DFT results

## tetragonal ZrNbAs [I4/mmm]
optB88-vdW results
softest optical mode frequency at q = 0 (negative if unstable): 102.5 cm-1

## tetragonal GeBiO2I [I4mm]
MACE-MPA-0 (machine-learned potential) results
softest optical mode frequency at q = 0 (negative if unstable): -88.81 cm-1

## monoclinic Hf2GeS4Se2 [Cm], -1% uniaxial strain along [010]
SevenNet-0+D3(BJ) (machine-learned potential) results
softest optical mode frequency at q = 0 (negative if unstable): 52.62 cm-1

## monoclinic BaBi2O4 [C2/m], +2.4% biaxial strain in the (100) plane
HSE06+D3(BJ) results
softest optical mode frequency at q = 0 (negative if unstable): 41.78 cm-1